At the HSE06 level, SrCr2C2 (I4/mmm) (+0.5% biaxial strain in the (001) plane) shows a lowest zone-centre optic mode frequency (negative when imaginary) of 71.94 1/cm.
At the PBEsol level, cubic AlZnMgCa (F4̄3m, cubic) shows an enthalpy of formation of -0.15 eV/atom.